Simulation summary

Compound  Space group  System  experimental value  Theory  Remark  Work function [eV]
chromium tetraboride(110) surface  Immm  4.9 Å slab  -  LDA  -  5.44
hexagonal yttrium disilicide(11-20) surface  -  10.2 Å slab  YSi2 (phase not stated): work function = 3.48 eV (thermionic emission)  WC  -  3.67
PdNiSi2(010) surface  Pmn21  10.7 Å slab  -  PBEsol  -  4.79
TiSiGe(100) surface  C2/m  20.6 Å slab  -  r²SCAN  -  4.19
lanthanum aluminum germanide(110) surface  I41md  6.2 Å slab  -  PBE  -  3.46
copper chromium disulfide(11-20) surface  R3m  3.5 Å slab  -  PBEsol  -  4.81
Pt2GeSi  -  (010) thin film, ≈12-Å-thick layer, indices in the ordered crystal's lattice basis  -  PBE  -  4.61
MnFe3(010) surface  Cmmm  3.9 Å slab  -  optB88-vdW  doubtful  4.73
SrLaPd4As4(010) surface  C2/m  8.6 Å slab  -  PBE  -  3.63
Ti2SiGe  -  (010) thin film, ≈7-Å-thick layer, indices in the ordered crystal's lattice basis  -  rev-vdW-DF2  -  4.32
HfW(100) surface  Cmmm  8.3 Å slab  -  LDA  -  3.86
Fe3Ge  Pm-3m  (111) surface, 6.3 Å film  -  r²SCAN  -  4.66
hexagonal WSi2  P6422  (0001) surface, 11.1 Å film  WSi2 (I4/mmm): work function = 4.7 eV (300 K)  r²SCAN  -  4.32
CoFe(11-20) surface  R-3m  7.6 Å slab  -  PBE  -  4.08
Co5Ni(001) surface  P2/m  6.0 Å slab  -  LDA  -  5.20
CoCuAl  F-43m  (110) surface, 9.8 Å film  -  PBE  -  4.21
Mn2STe(11-20) surface  R3m  8.3 Å slab  -  PBE  -  4.64
LiMg2Ga  Fm-3m  (110) surface, 9.2 Å film  -  r²SCAN  -  3.90
Ta2WN3  -  (10-10) thin film, ≈9-Å-thick layer, indices in the ordered crystal's lattice basis  -  PBEsol  -  4.67
tungsten diarsenide(100) surface  C2/m  12.0 Å slab  -  r²SCAN  -  4.75
Fe4Co(001) surface  I4/mmm  14.1 Å slab  -  r²SCAN+rVV10  -  3.85
CaPd2As2  -  (100) thin film, film thickness ~9 Å, plane indexed on the ordered lattice, P replacing the outermost As atoms  -  PBE  -  3.97
HfMoN2(11-20) surface  P-6m2  7.3 Å slab  -  PBE  -  3.64
rock-salt lanthanum monoselenide(110) surface  -  12.8 Å slab  -  PBEsol  -  2.46
CoNiAl2(110) surface  P4/mmm  8.0 Å slab  -  r²SCAN  -  4.87
L12 TaCo3  Pm-3m  (111) surface, 6.2 Å film  -  WC  -  4.72
elemental tin(311) surface  Fm-3m  8.6 Å slab  Sn (γ): work function = 4.38 eV (outgassed surface, photoelectric threshold)  PBEsol  doubtful: the cells may differ in a second way, such as a distortion that only some of them made, so their differences needn't come from the stated change  3.97
CuGaAl  -  (110) film, about 8 Å thick, with Zn for the outermost Al  -  PBE  -  4.27
molybdenum(001) surface  -  6.3 Å slab  work function = 4.4 eV (single crystal, (001) face)  PBEsol  -  3.95
hcp cadmium metal(10-11) surface  P63/mmc  14.3 Å slab  Cd (P63/mmc): work function = 4.1 eV (value at 0 K)  PBE  doubtful: the cells may differ in a second way, such as a distortion that only some of them made, so their differences needn't come from the stated change  3.86
MgY2C2(11-20) surface  P-6m2  5.6 Å slab  -  LDA  -  3.54
LaRh2B2C(100) surface  I4/mmm  3.9 Å slab  -  r²SCAN  -  3.69